scalar-relativistic PBE0 run on an isolated pair of neutral Se and Ru atoms, lowest electronic state found, head-on collision, by centre-of-mass energy (remark: not checked against measurements) finished: distance of closest approach r_0 at E = 1 eV = 1.750 Å, distance of closest approach r_0 at E = 3 eV = 1.686 Å, distance of closest approach r_0 at E = 10 eV = 1.544 Å, distance of closest approach r_0 at E = 30 eV = 1.354 Å, distance of closest approach r_0 at E = 100 eV = 1.113 Å, distance of closest approach r_0 at E = 300 eV = 0.878 Å
LAK on r2SCAN geometries run on amorphous In-Ga-Zn oxide (In:Ga:Zn = 2:3:1), H atom (neighbours Ga at 1.69 Å (which has 4 O), In at 1.94 Å (5 O); nearest O at 2.55 and 2.56 Å) at an O vacancy holding one H (charge +1; as H on metal; the missing O was bonded to 1 In and 2 Ga; nearest metals Ga at 2.0 Å, In at 2.0 Å, Ga at 2.4 Å, Ga at 3.5 Å and Zn at 3.5 Å) (remark: such values missed their lab check, which had only other elements; a learned potential made the glass) finished: ²H NMR quadrupolar coupling parameter C_Q = 0.068 MHz, electric field gradient asymmetry parameter = 0.20
ωB97M-V//ωB97X-D3(BJ) run on gas-phase EI fragmentation pathway CrO2Br2 + e⁻ → CrO2Br + Br⁺ + 2e⁻ (remark: not checked against measurements; unsure, as CCSD(T) disagrees; the double hybrid and the other functionals disagree) finished: reaction threshold energy from thermochemistry at 0 K = 13.80 eV
optB88-vdW//rev-vdW-DF2 run on SiH2F2(ads) → SiHF2(ads) + H(ads) on NiSi(111) with mixed Ni/Si termination (remark: not checked against measurements) finished: surface reaction energy ΔE, each adsorbate in its own cell = -1.12 eV
harmonic transition-state theory on RPBE//rev-vdW-DF2 run on the reaction RuO(C6H6)* → Ru(C6H6)* + O* on Ru(0001) finished: log10 k_fwd (s⁻¹) at 200 °C = 13.0, log10 k_fwd (s⁻¹) at 300 °C = 13.1, log10 k_fwd (s⁻¹) at 400 °C = 13.1, common logarithm of the rate constant of the back reaction in s⁻¹ per site, at 300 °C and unit coverages = 2.2
rev-vdW-DF2 run on gaseous Zn4(OtBu)4(Et)4, from the crystal with space group P-1, 2 formula units per primitive cell, an ordered model of a disordered crystal finished: magnitude of the molecular dipole = 0.08 D, average Zn–C bond length = 1.977 Å, average Zn–O bond length = 2.100 Å
PBE0-D3(BJ)//ωB97X-D3(BJ) run on post-reaction complex for the gas-phase silyl transfer MoBr4 + Si2H6 → Mo(SiH3)Br3 + SiH3Br, triplet electronic state (remark: not checked against measurements) finished: ΔH(298 K) relative to separated reactants = -12.1 kJ/mol
ωB97X-D3(BJ) run on the gas-phase ligand exchange NbBr5 + Si2H6 → NbHBr4 + SiH3SiH2Br finished: Δ_rS(298 K, 1 bar) = 27.9 J/(mol K), reaction zero-point energy change ΔE_ZPE = 2.8 kJ/mol